| compound | case | theory | remark | oxygen-17 quadrupolar coupling C_Q [MHz] |
|---|---|---|---|---|
| non-crystalline In–Ga–Zn oxide with [In]:[Ga]:[Zn] = 1:3:6 | O atom (bonded to 1 Ga and 2 Zn; 3.33 Å from the defect) at an O vacancy (charge 0; the missing O was bonded to 1 Ga and 3 Zn; nearest metals Ga at 1.6 Å, Zn at 1.7 Å, Zn at 1.8 Å, Zn at 2.7 Å and Zn at 3.0 Å) | LAK on r2SCAN geometries | such values missed their lab check; a learned potential made the glass | 4.93 |